Relaxed structures from a DFT study of these cases:
- a Si dangling bond (backed by three N) with added S near the interface of SiO2 on Si3N4
- a Si dangling bond (backed by three N) near the interface of SiO2 on Si3N4

They can include metastable forms and reference structures, such as a clean host or a free molecule. Learned potentials proposed many of the starting structures, and made any amorphous part.

A periodic cell (H10N81O75SSi97, charge -1), relaxed in r2SCAN:
264
Lattice="11.3 0 0 0 11.3 0 0.0291 0.0511 25.4063" pbc="T T T"
O 6.305 10.15 0.127
N 1.789 6.473 0.343
Si 6.869 8.629 0.253
Si 3.215 9.736 0.311
O 10.501 10.594 0.321
O 9.005 5.911 0.371
N 10.716 7.869 0.432
Si 9.628 2.259 0.691
O 4.996 5.93 0.788
N 4.187 8.369 0.817
O 11.086 2.949 0.921
N 1.674 9.272 0.874
Si 1.155 2.017 1.05
Si 6.13 4.81 1.091
N 3.773 11.163 1.068
N 8.306 3.111 1.295
Si 3.481 3.836 1.321
Si 5.508 10.929 1.266
Si 10.008 6.623 1.428
N 6.267 1.055 1.606
O 2.559 2.543 1.651
N 5.092 3.524 1.72
N 9.26 0.874 1.822
N 6.635 7.971 1.838
Si 10.621 11.133 1.889
N 11.203 5.507 2.005
Si 1.525 6.134 1.969
Si 7.774 1.607 2.082
N 0.683 0.882 2.207
N 2.716 4.965 2.332
N 7.116 5.294 2.435
Si 5.037 8.427 2.385
Si 1.312 9.198 2.581
Si 5.518 2.167 2.728
Si 8.04 3.902 2.816
N 10.988 9.774 2.85
N 5.205 10.069 2.768
N 9.157 7.116 2.918
Si 3.762 11.037 2.877
Si 7.401 6.934 2.979
H 10.274 9.065 2.983
N 1.482 7.545 3.077
N 7.073 2.559 3.411
Si 10.981 4.611 3.463
H 3.615 6.925 3.488
N 2.401 10.185 3.505
N 4.289 1.289 3.614
N 0.883 3.419 3.734
N 9.495 3.835 3.746
N 4.42 7.493 3.701
Si 0.719 1.685 3.835
Si 2.385 4.243 3.85
H 9.73 1.839 4.102
N 10.477 1.252 4.438
N 11.173 5.99 4.641
Si 9.668 6.718 4.568
N 6.837 7.372 4.609
N 2.425 5.67 4.733
Si 1.35 6.919 4.734
N 1.97 1.132 4.903
N 3.43 3.522 4.985
Si 3.529 1.864 5.121
N 8.445 5.546 5.12
Si 1.935 10.704 5.111
Si 5.251 7.186 5.179
H 7.376 2.453 5.26
Si 9.026 4.008 5.474
N 0.371 10.374 5.665
Si 10.301 0.252 5.759
S 6.146 10.751 5.82
N 9.301 7.742 5.905
N 8.04 2.719 5.994
Si 3.312 4.975 5.964
N 4.882 5.622 6.006
Si 7.806 6.834 5.961
N 1.858 7.696 6.222
N 3.134 10.135 6.238
N 8.98 10.6 6.227
H 10.873 4.98 6.359
N 5.044 8.172 6.62
N 4.136 1.556 6.713
N 10.199 4.283 6.651
Si 3.361 8.518 6.825
Si 4.391 11.144 6.913
Si 9.311 9.063 6.965
N 10.756 0.837 7.282
N 2.274 5.158 7.375
Si 5.779 5.253 7.445
N 7.014 6.494 7.424
Si 0.376 10.619 7.37
Si 7.725 10.854 7.47
Si 7.465 2.519 7.606
N 6.056 3.554 7.702
Si 1.82 6.783 7.747
N 7.721 9.069 7.76
Si 6.343 8.076 7.878
N 10.801 9.273 7.97
N 1.654 0.186 8.128
N 6.771 0.985 8.067
Si 4.694 2.52 8.129
Si 10.27 3.783 8.249
N 0.599 3.135 8.295
Si 0.548 1.467 8.391
N 3.133 7.695 8.358
N 8.956 2.714 8.498
Si 1.967 4.051 8.643
N 4.259 10.852 8.667
N 4.862 5.54 8.847
N 3.277 3.089 8.91
N 0.578 6.934 8.954
N 8.786 11.112 9.021
Si 5.668 0.395 9.298
Si 0.268 8.597 9.313
Si 2.628 10.956 9.408
Si 9.395 1.358 9.466
Si 4.274 7.008 9.454
N 5.61 8.112 9.484
N 10.21 4.865 9.588
H 5.225 4.968 9.601
N 5.072 1.859 9.802
N 11.074 1.178 9.927
N 1.721 9.541 9.884
H 9.426 4.686 10.199
N 1.701 4.82 10.181
Si 0.237 5.729 10.211
N 6.453 10.614 10.315
Si 3.543 2.295 10.446
Si 8.074 11.103 10.565
N 2.399 0.98 10.666
Si 5.852 9.117 10.846
N 8.455 1.503 10.894
N 10.92 8.68 10.9
H 8.794 7.064 11.043
N 3.848 6.487 11.056
Si 0.643 0.834 11.339
Si 2.909 5.018 11.372
Si 1.187 9.21 11.475
N 3.645 3.476 11.745
Si 9.976 7.544 11.768
N 11.157 6.242 11.853
O 7.01 8.704 11.95
N 4.448 9.175 11.921
N 8.708 10.704 12.169
Si 3.754 7.637 12.331
N 0.944 10.669 12.285
Si 9.078 1.123 12.406
N 2.029 8.011 12.43
N 10.775 1.582 12.561
O 2.216 5.412 12.807
O 5.612 4.748 12.944
Si 1.137 6.612 12.951
Si 7.431 9.938 12.966
N 6.08 11.065 13.026
Si 4.53 3.542 13.258
N 9.636 8.158 13.334
Si 4.602 10.253 13.312
H 10.176 9.001 13.504
O 3.257 11.139 13.542
O 8.055 1.611 13.608
O 5.421 2.256 13.603
N 4.657 7.059 13.771
Si 1.691 10.754 13.803
Si 6.523 1.147 13.929
Si 6.012 5.973 13.923
O 7.466 6.756 13.92
Si 0.095 1.884 14.1
O 1.187 3.072 14.168
O 0.83 6.878 14.538
Si 8.423 7.962 14.521
O 0.894 0.57 14.626
O 3.603 3.747 14.626
N 7.581 9.462 14.631
O 1.513 9.438 14.701
N 4.853 9.563 14.905
O 10.249 2.194 15.183
O 6.19 5.172 15.338
Si 4.521 7.937 15.254
Si 2.237 3.288 15.396
O 6.418 0.55 15.457
Si 1.529 8.026 15.465
Si 6.303 10.21 15.614
O 3.051 7.644 15.849
O 9.112 7.798 15.978
O 2.427 1.872 16.228
O 5.635 7.421 16.349
O 1.512 4.355 16.441
Si 6.333 5.99 16.721
Si 10.237 2 16.778
O 10.499 5.804 16.816
O 0.813 8.237 16.894
O 8.749 1.546 17.15
Si 9.306 6.807 17.234
O 6.187 9.983 17.233
O 0.084 0.978 17.26
O 7.83 6.114 17.342
Si 1.691 0.903 17.355
Si 0.201 4.669 17.387
O 10.559 3.375 17.534
O 1.968 10.581 17.478
O 5.478 5.155 17.77
Si 1.219 9.26 18.098
O 4.697 2.802 18.362
Si 7.984 1.797 18.541
O 7.293 3.265 18.586
Si 5.846 10.782 18.607
O 4.385 0.169 18.741
O 6.837 0.722 18.724
O 2.268 1.583 18.716
Si 5.813 3.92 18.738
O 9.681 7.512 18.663
O 11.098 9.717 18.74
O 0.589 5.104 18.882
Si 3.834 1.652 19.114
O 2.1 8.411 19.195
Si 9.987 8.851 19.546
O 9.067 1.499 19.697
O 8.566 9.581 19.769
O 6.038 9.846 19.925
O 5.743 4.612 20.192
O 3.839 6.561 20.206
Si 0.736 4.974 20.485
Si 2.508 7.473 20.476
O 3.929 2.117 20.659
O 1.841 3.813 20.704
O 1.313 6.442 20.918
Si 7.373 9.846 20.853
Si 4.839 5.612 21.087
O 10.61 8.745 21.053
Si 8.976 0.995 21.234
O 10.651 4.55 21.275
Si 3.13 3.244 21.499
O 7.671 11.331 21.487
O 10.246 0.066 21.602
O 2.883 8.452 21.721
O 8.957 2.415 22.021
O 3.984 4.545 21.966
O 5.795 6.537 21.98
O 7.27 8.713 22.007
Si 10.842 9.96 22.139
O 1.122 10.263 22.363
Si 10.04 3.557 22.453
O 2.652 2.454 22.798
Si 6.811 7.407 22.884
O 11.282 2.68 22.977
Si 2.187 9.201 22.966
O 8.096 6.493 23.279
O 10.128 9.466 23.496
Si 1.401 2.934 23.673
O 9.332 4.337 23.687
O 1.447 4.617 23.735
O 1.266 8.145 23.789
O 3.67 6.551 24
O 3.223 9.822 24.058
Si 8.334 5.371 24.444
N 6.108 7.79 24.395
Si 2.533 5.507 24.577
H 9.524 1.829 24.724
O 1.495 1.869 24.891
O 6.919 4.775 25.017
Si 4.697 7.173 25.136
Si 9.959 9.271 25.092
O 3.353 4.241 25.175
O 8.439 8.884 25.34
Si 1.07 7.994 25.386

A periodic cell (H10N81O75SSi97, charge +1), relaxed in r2SCAN:
264
Lattice="11.3 0 0 0 11.3 0 0.0291 0.0511 25.4063" pbc="T T T"
O 6.297 10.154 0.092
Si 6.874 8.636 0.198
N 1.796 6.469 0.325
Si 3.205 9.744 0.274
O 10.516 10.59 0.312
O 8.991 5.903 0.36
N 10.721 7.868 0.414
Si 9.636 2.256 0.67
O 4.989 5.94 0.77
N 4.185 8.376 0.766
O 11.085 2.95 0.943
N 1.677 9.266 0.864
Si 1.154 2.015 1.047
Si 6.117 4.813 1.059
N 3.762 11.164 1.058
Si 5.501 10.931 1.228
N 8.306 3.101 1.275
Si 3.475 3.832 1.306
Si 10.011 6.619 1.386
N 6.264 1.051 1.587
O 2.555 2.542 1.667
N 5.085 3.525 1.71
N 9.263 0.868 1.815
N 6.634 7.974 1.794
Si 1.525 6.125 1.941
Si 10.621 11.126 1.871
N 11.202 5.508 1.99
Si 7.776 1.597 2.053
N 0.676 0.884 2.218
N 2.718 4.963 2.33
Si 5.035 8.429 2.306
N 7.101 5.289 2.418
Si 1.306 9.187 2.557
Si 5.519 2.167 2.696
N 5.205 10.061 2.739
Si 8.032 3.896 2.78
N 10.987 9.77 2.848
Si 7.398 6.933 2.911
N 9.149 7.112 2.888
H 10.275 9.052 2.934
Si 3.759 11.023 2.853
N 1.477 7.536 3.069
N 7.073 2.549 3.397
Si 10.976 4.609 3.436
H 3.55 6.982 3.416
N 2.396 10.173 3.509
N 4.304 1.272 3.608
N 4.402 7.481 3.619
N 0.881 3.427 3.746
N 9.483 3.854 3.727
Si 0.694 1.698 3.823
Si 2.392 4.24 3.841
H 9.706 1.852 4.077
N 10.449 1.286 4.454
Si 9.646 6.714 4.521
N 11.145 5.984 4.633
N 6.814 7.391 4.566
N 2.409 5.665 4.731
Si 1.316 6.902 4.707
N 1.954 1.142 4.9
N 3.458 3.53 5.003
Si 3.53 1.854 5.079
N 8.413 5.553 5.111
Si 5.223 7.188 5.07
Si 1.85 10.717 5.065
H 7.421 2.443 5.187
Si 9.021 4.017 5.444
N 0.296 10.413 5.656
Si 10.26 0.308 5.786
N 9.262 7.774 5.85
N 8.067 2.692 5.949
Si 7.778 6.854 5.91
S 5.703 10.074 5.933
Si 3.287 4.992 5.966
N 4.818 5.773 6.074
N 1.803 7.668 6.213
N 2.918 10.13 6.321
N 8.925 10.648 6.311
H 10.835 5.002 6.366
N 5.083 8.459 6.441
N 4.197 1.486 6.662
N 10.154 4.308 6.653
Si 3.251 8.517 6.778
Si 9.37 9.063 6.92
Si 4.149 11.113 7.01
N 10.742 0.85 7.311
N 2.279 5.146 7.382
Si 5.779 5.264 7.445
N 7.001 6.543 7.405
Si 0.393 10.656 7.365
Si 7.47 2.47 7.536
N 6.043 3.531 7.604
Si 1.827 6.76 7.748
Si 8.014 10.872 7.79
N 6.801 0.84 7.903
N 7.846 9.099 7.891
N 10.828 9.283 7.949
Si 6.525 8.082 8.049
Si 4.667 2.534 8.082
N 1.633 0.235 8.182
Si 10.235 3.808 8.246
N 0.565 3.164 8.272
N 3.23 7.642 8.264
Si 0.507 1.503 8.43
N 8.911 2.721 8.515
Si 1.945 4.043 8.644
N 4.204 10.828 8.715
N 3.256 3.063 8.873
N 4.926 5.523 8.88
N 0.618 6.948 8.964
Si 5.67 0.36 9.229
N 8.888 11.194 9.226
Si 0.271 8.606 9.319
Si 4.311 6.996 9.46
N 5.649 8.123 9.523
Si 2.583 10.975 9.478
Si 9.391 1.497 9.634
H 5.279 4.946 9.636
N 10.209 4.879 9.587
N 5.103 1.852 9.695
N 1.726 9.529 9.888
N 11.08 1.297 9.999
N 1.704 4.81 10.177
H 9.371 4.838 10.15
Si 0.246 5.732 10.223
N 6.471 10.645 10.299
Si 3.573 2.294 10.428
N 2.418 0.996 10.698
Si 8.051 11.195 10.711
N 10.91 8.689 10.896
Si 5.864 9.16 10.902
N 8.42 1.602 11.023
N 3.845 6.504 11.038
H 8.795 7.063 11.047
Si 0.635 0.877 11.408
Si 2.921 5.016 11.366
Si 1.177 9.215 11.491
N 3.685 3.481 11.711
N 11.161 6.253 11.849
Si 9.971 7.551 11.78
N 4.453 9.191 11.929
O 7.046 8.754 11.96
Si 3.756 7.645 12.336
N 0.944 10.684 12.292
N 8.704 10.769 12.259
N 2.029 8.01 12.418
Si 9.075 1.185 12.533
N 10.776 1.61 12.623
O 2.226 5.41 12.79
O 5.614 4.754 12.924
Si 1.143 6.608 12.954
Si 7.44 9.952 13.04
N 6.085 11.074 13.05
Si 4.542 3.55 13.267
N 9.617 8.177 13.332
Si 4.602 10.263 13.345
H 10.197 8.984 13.542
O 3.252 11.145 13.547
O 5.42 2.253 13.603
O 8.046 1.636 13.726
N 4.657 7.059 13.755
Si 1.69 10.754 13.828
Si 6.019 5.972 13.917
O 7.464 6.766 13.893
Si 6.505 1.151 13.993
Si 0.121 1.905 14.159
O 1.236 3.064 14.169
O 0.824 6.873 14.529
Si 8.42 7.947 14.539
O 0.886 0.559 14.649
O 3.617 3.759 14.625
O 1.515 9.418 14.686
N 7.572 9.449 14.679
N 4.843 9.55 14.914
O 10.283 2.249 15.227
O 6.204 5.162 15.319
Si 4.514 7.919 15.255
Si 2.263 3.285 15.423
O 6.374 0.529 15.499
Si 1.523 8.013 15.473
Si 6.28 10.187 15.664
O 3.045 7.616 15.836
O 9.132 7.76 15.971
O 2.439 1.861 16.236
O 5.64 7.401 16.328
O 1.521 4.347 16.453
Si 6.334 5.968 16.716
Si 10.249 2.006 16.823
O 10.499 5.77 16.826
O 0.807 8.229 16.892
O 8.752 1.55 17.147
Si 9.309 6.778 17.243
O 0.088 0.958 17.259
O 7.826 6.097 17.337
O 6.151 9.943 17.267
Si 1.695 0.891 17.368
Si 0.217 4.66 17.418
O 1.973 10.567 17.472
O 10.596 3.356 17.609
O 5.461 5.133 17.744
Si 1.215 9.254 18.101
O 4.678 2.785 18.353
Si 7.969 1.787 18.533
O 7.273 3.251 18.567
Si 5.828 10.767 18.634
O 6.832 0.699 18.703
O 2.257 1.573 18.73
Si 5.795 3.902 18.724
O 9.678 7.5 18.659
O 11.09 9.712 18.728
O 4.37 0.156 18.761
O 0.62 5.132 18.897
Si 3.825 1.642 19.125
O 2.091 8.399 19.193
Si 9.978 8.847 19.533
O 9.051 1.499 19.692
O 8.558 9.58 19.753
O 6.027 9.839 19.952
O 5.73 4.599 20.174
O 3.837 6.553 20.194
Si 0.746 4.979 20.5
Si 2.511 7.466 20.472
O 3.932 2.114 20.665
O 1.839 3.806 20.722
O 1.323 6.443 20.949
Si 7.379 9.843 20.85
O 10.602 8.743 21.041
Si 4.836 5.602 21.071
Si 8.969 0.995 21.226
O 10.656 4.55 21.281
Si 3.137 3.24 21.505
O 7.672 11.325 21.49
O 10.245 0.072 21.588
O 2.901 8.456 21.709
O 8.952 2.413 22.019
O 3.987 4.545 21.971
O 5.801 6.527 21.958
O 7.297 8.704 22.001
Si 10.841 9.965 22.11
O 1.121 10.267 22.336
Si 10.041 3.547 22.442
O 2.665 2.45 22.81
Si 6.824 7.393 22.847
Si 2.19 9.213 22.934
O 11.278 2.662 22.975
O 8.102 6.477 23.263
O 10.138 9.471 23.479
Si 1.397 2.92 23.66
O 9.342 4.316 23.697
O 1.435 4.604 23.736
O 1.28 8.152 23.772
O 3.667 6.542 23.973
O 3.212 9.848 24.035
Si 8.334 5.355 24.42
N 6.116 7.783 24.363
Si 2.532 5.497 24.548
H 9.55 1.815 24.708
O 1.489 1.866 24.896
O 6.916 4.766 25.004
Si 4.7 7.169 25.091
Si 9.967 9.276 25.064
O 3.353 4.239 25.167
O 8.448 8.899 25.338
Si 1.076 7.989 25.36

A periodic cell (H10N81O75SSi97, charge +2, net moment 1 μB), relaxed in r2SCAN:
264
Lattice="11.3 0 0 0 11.3 0 0.0291 0.0511 25.4063" pbc="T T T"
Si 6.885 8.598 0.121
O 6.287 10.111 0.081
Si 3.201 9.707 0.249
N 1.792 6.429 0.31
O 10.521 10.557 0.312
O 8.965 5.882 0.357
N 10.718 7.842 0.401
Si 9.615 2.186 0.648
O 4.991 5.882 0.693
N 4.184 8.322 0.666
O 11.055 2.894 0.93
N 1.683 9.226 0.87
Si 1.132 1.971 1.042
Si 6.1 4.745 1.008
N 3.77 11.094 1.089
N 8.279 3.021 1.256
Si 3.456 3.77 1.3
Si 5.498 10.827 1.258
Si 10.007 6.59 1.361
N 6.254 0.946 1.641
O 2.523 2.5 1.692
N 5.07 3.455 1.694
N 6.657 7.925 1.703
N 9.254 0.811 1.832
Si 1.518 6.091 1.925
Si 10.617 11.076 1.87
N 11.188 5.478 1.975
Si 7.761 1.525 2.06
N 0.65 0.853 2.23
Si 5.019 8.286 2.194
N 2.712 4.92 2.33
N 7.08 5.231 2.376
Si 1.299 9.14 2.555
Si 5.501 2.095 2.702
Si 7.994 3.837 2.733
Si 7.385 6.882 2.823
N 5.164 9.899 2.763
H 3.904 6.342 2.892
N 9.129 7.056 2.892
H 10.266 9.006 2.904
N 10.979 9.727 2.856
Si 3.754 10.925 2.871
N 1.455 7.491 3.051
N 4.455 7.094 3.297
N 7.059 2.502 3.395
Si 10.932 4.617 3.427
N 2.369 10.124 3.532
N 4.306 1.182 3.631
N 0.824 3.426 3.743
N 9.41 3.904 3.725
Si 0.658 1.695 3.814
Si 2.353 4.199 3.842
H 9.635 1.671 3.959
N 10.418 1.313 4.478
Si 9.639 6.764 4.538
N 6.79 7.241 4.489
N 11.11 5.98 4.635
N 2.385 5.624 4.738
Si 1.304 6.87 4.679
Si 5.129 6.982 4.839
N 1.923 1.145 4.886
N 3.41 3.469 5.001
Si 1.813 10.733 5.05
Si 3.521 1.797 5.082
H 7.398 2.377 5.206
N 8.455 5.581 5.312
Si 8.979 3.955 5.416
N 4.61 8.373 5.725
N 0.277 10.439 5.678
Si 10.255 0.334 5.813
N 9.209 7.861 5.833
Si 7.712 6.965 5.915
N 8.037 2.663 5.964
Si 3.276 4.937 5.959
N 4.839 5.646 5.984
N 1.69 7.671 6.175
H 10.845 4.967 6.277
N 2.877 10.196 6.336
S 5.69 9.477 6.414
N 8.933 10.684 6.38
N 10.139 4.314 6.616
Si 3.142 8.508 6.597
N 4.221 1.43 6.677
Si 9.434 9.107 6.975
Si 4.061 11.094 7.138
N 10.765 0.9 7.32
N 2.291 5.177 7.383
Si 5.749 5.322 7.424
N 6.874 6.73 7.376
Si 0.436 10.717 7.382
Si 7.444 2.477 7.565
N 6.04 3.562 7.625
Si 1.845 6.802 7.732
N 6.822 0.813 7.941
Si 8.135 10.927 7.918
N 10.902 9.329 7.963
Si 4.663 2.554 8.095
N 3.276 7.718 8.149
N 8.058 9.149 8.098
N 1.637 0.309 8.245
N 0.526 3.245 8.232
Si 6.644 8.262 8.177
Si 10.2 3.878 8.265
Si 0.492 1.569 8.456
N 8.889 2.788 8.539
Si 1.941 4.09 8.646
N 4.186 10.878 8.822
N 3.229 3.069 8.861
N 4.902 5.589 8.856
N 0.675 6.998 8.982
N 8.961 0.018 9.335
Si 5.679 0.4 9.284
Si 0.315 8.654 9.35
Si 4.321 7.088 9.422
H 5.237 5.003 9.613
N 10.193 4.98 9.562
N 5.685 8.177 9.593
Si 2.569 11.037 9.561
Si 9.393 1.634 9.737
N 5.106 1.905 9.71
N 1.746 9.574 9.931
N 11.1 1.457 10.046
H 9.344 4.996 10.112
N 1.69 4.824 10.181
Si 0.26 5.789 10.228
N 6.505 10.699 10.343
Si 3.572 2.347 10.451
N 2.416 1.061 10.759
Si 8.066 11.289 10.79
N 10.916 8.735 10.908
N 3.812 6.583 10.996
Si 5.877 9.219 10.968
N 8.41 1.709 11.109
H 8.794 7.113 11.061
Si 2.927 5.075 11.357
Si 0.633 0.959 11.463
Si 1.17 9.27 11.529
N 3.693 3.543 11.708
N 11.165 6.297 11.846
Si 9.971 7.6 11.794
O 7.067 8.82 12.011
N 4.453 9.25 11.959
Si 3.752 7.697 12.336
N 0.93 10.745 12.316
N 8.71 10.854 12.327
N 2.025 8.061 12.44
Si 9.07 1.268 12.619
N 10.774 1.681 12.669
O 2.236 5.463 12.781
O 5.614 4.799 12.909
Si 1.144 6.65 12.963
Si 7.45 10.014 13.096
N 6.085 11.125 13.091
Si 4.544 3.603 13.283
N 9.619 8.225 13.342
Si 4.599 10.307 13.388
O 5.411 2.299 13.622
H 10.221 9.009 13.578
O 3.239 11.173 13.586
N 4.659 7.097 13.742
O 8.032 1.698 13.807
Si 6.026 6.013 13.907
O 7.465 6.812 13.884
Si 1.674 10.791 13.862
Si 6.489 1.2 14.049
Si 0.131 1.959 14.205
O 1.26 3.1 14.189
O 0.809 6.896 14.532
O 3.622 3.81 14.64
Si 8.423 7.979 14.553
O 0.872 0.597 14.681
O 1.472 9.447 14.699
N 7.582 9.486 14.721
N 4.848 9.574 14.938
O 10.294 2.313 15.268
O 6.217 5.186 15.296
Si 4.511 7.939 15.256
O 6.35 0.557 15.545
Si 2.28 3.312 15.453
Si 1.509 8.035 15.48
Si 6.28 10.21 15.7
O 3.036 7.641 15.815
O 9.142 7.758 15.971
O 2.451 1.877 16.248
O 5.628 7.405 16.325
O 1.523 4.356 16.486
Si 6.328 5.971 16.707
O 10.49 5.756 16.836
Si 10.254 2.018 16.858
O 0.808 8.229 16.905
O 8.759 1.536 17.156
Si 9.304 6.772 17.243
O 0.094 0.962 17.264
O 7.815 6.106 17.335
O 6.156 9.937 17.293
Si 1.7 0.894 17.373
Si 0.214 4.662 17.448
O 1.977 10.568 17.47
O 10.602 3.354 17.667
O 5.449 5.113 17.711
Si 1.219 9.258 18.109
O 4.672 2.761 18.33
Si 7.962 1.78 18.534
O 7.268 3.244 18.536
O 6.823 0.696 18.723
O 2.255 1.567 18.739
Si 5.785 3.883 18.691
O 9.676 7.499 18.654
O 11.092 9.722 18.725
Si 5.824 10.76 18.658
O 4.363 0.137 18.775
O 0.618 5.152 18.921
Si 3.825 1.629 19.123
O 2.085 8.397 19.205
Si 9.976 8.849 19.515
O 9.04 1.506 19.699
O 8.561 9.593 19.729
O 6.026 9.828 19.972
O 5.715 4.572 20.143
O 3.829 6.533 20.179
Si 0.751 4.974 20.52
Si 2.513 7.454 20.474
O 3.944 2.105 20.661
O 1.839 3.793 20.732
Si 7.394 9.829 20.843
Si 4.831 5.576 21.042
O 1.331 6.434 20.979
O 10.595 8.734 21.025
Si 8.967 0.985 21.226
O 10.665 4.532 21.306
Si 3.143 3.222 21.501
O 7.683 11.302 21.504
O 10.255 0.07 21.572
O 2.924 8.438 21.711
O 5.818 6.497 21.91
O 8.947 2.396 22.033
O 3.995 4.526 21.964
O 7.346 8.664 21.972
Si 10.852 9.961 22.077
O 1.133 10.254 22.299
Si 10.054 3.513 22.447
O 2.677 2.423 22.809
Si 6.853 7.348 22.789
Si 2.194 9.208 22.914
O 11.279 2.603 22.972
O 8.114 6.415 23.232
O 10.174 9.466 23.459
Si 1.398 2.871 23.649
O 9.377 4.271 23.729
O 1.416 4.556 23.734
O 1.294 8.146 23.77
O 3.649 6.478 23.923
O 3.194 9.87 24.022
N 6.126 7.741 24.296
Si 8.341 5.31 24.4
Si 2.519 5.449 24.529
H 9.527 1.723 24.696
O 1.494 1.826 24.899
O 6.928 4.696 24.976
Si 4.708 7.114 25.001
Si 9.978 9.254 25.03
O 3.329 4.19 25.168
Si 1.08 7.958 25.348
O 8.453 8.884 25.259
